DFT results

With r2SCAN+U+rVV10, we obtain for cubic I$_{8}$Na$_{6}$Ni in No. 225 an absolute value of eQV_zz/h at the nickel nucleus of 0.104 MHz and a max. NQR freq. (Ni) of 0.052 MHz.

Calculations on Na2Mg2RuH8 in Pbam with r²SCAN yield an absolute value of eQV_zz/h at the magnesium nucleus of 4.09 MHz, a max. NQR freq. (Mg) of 1.22 MHz, a main component V$_{zz}$ of the EFG tensor at Ru of 4.67 ×10²¹ V/m², an asymmetry parameter η of the Ru EFG tensor of 0.41, an absolute value of eQV_zz/h at the ruthenium nucleus of 51.9 MHz and a max. NQR freq. (Ru) of 15.1 MHz.

Calculations on boyleite (ZnSO$_{4}$·4H$_{2}$O) with r2SCAN+rVV10 yield an absolute value of eQV_zz/h at the sulfur nucleus of 1.79 MHz and a max. NQR freq. (S) of 0.969 MHz.

Calculations on monoclinic AsInK in No. 12 with r2SCAN+rVV10 yield an absolute value of eQV_zz/h at the indium nucleus of 117 MHz, a max. NQR freq. (In) of 18.7 MHz, a main component V$_{zz}$ of the EFG tensor at As of 4.60 ×10²¹ V/m², an asymmetry parameter η of the As EFG tensor of 0.73, an absolute value of eQV_zz/h at the arsenic nucleus of 34.6 MHz and a max. NQR freq. (As) of 18.8 MHz.

With r²SCAN, we obtain for Zr2NiOsBi2 in I-42d an absolute value of eQV_zz/h at the nickel nucleus of 1.13 MHz, a max. NQR freq. (Ni) of 0.563 MHz, a main component V$_{zz}$ of the EFG tensor at Bi of 5.06 ×10²¹ V/m², an asymmetry parameter η of the Bi EFG tensor of 0.81, an absolute value of eQV_zz/h at the bismuth nucleus of 51.6 MHz and a max. NQR freq. (Bi) of 8.12 MHz.

Calculations on LiTl2SbS4 in I-4 with r2SCAN+rVV10 yield an absolute value of eQV_zz/h at the antimony nucleus of 30.9 MHz, a max. NQR freq. (Sb) of 9.26 MHz, a main component V$_{zz}$ of the EFG tensor at S of 18.2 ×10²¹ V/m², an asymmetry parameter η of the S EFG tensor of 0.10, an absolute value of eQV_zz/h at the sulfur nucleus of 30.5 MHz and a max. NQR freq. (S) of 15.3 MHz.

Calculations on trigonal Ge$_{6}$NNb$_{10}$ in No. 162 with r²SCAN yield an absolute value of eQV_zz/h at the nitrogen nucleus of 0.045 MHz and a max. NQR freq. (N) of 0.033 MHz.

With r²SCAN, we obtain for orthorhombic HO$_{3}$Sb in No. 43 an absolute value of eQV_zz/h at the hydrogen nucleus of 0.279 MHz and a max. NQR freq. (H) of 0.216 MHz.

With r²SCAN, we obtain for Sr2PdZrO6 in P21/c an absolute value of eQV_zz/h at the zirconium nucleus of 2.41 MHz and a max. NQR freq. (Zr) of 0.676 MHz.

Calculations on orthorhombic BiTi$_{6}$V in No. 38 with r²SCAN yield an absolute value of eQV_zz/h at the bismuth nucleus of 42.8 MHz and a max. NQR freq. (Bi) of 6.95 MHz.

Calculations on monoclinic CoMnZn$_{4}$ in No. 12 with r²SCAN yield an absolute value of eQV_zz/h at the cobalt nucleus of 16.3 MHz and a max. NQR freq. (Co) of 3.42 MHz.

With r²SCAN, we obtain for rhombohedral C$_{2}$HfTa in No. 166 an absolute value of eQV_zz/h at the tantalum nucleus of 385 MHz, a max. NQR freq. (Ta) of 82.6 MHz, a main component V$_{zz}$ of the EFG tensor at C of -0.08 ×10²¹ V/m² and an asymmetry parameter η of the C EFG tensor of 0.00.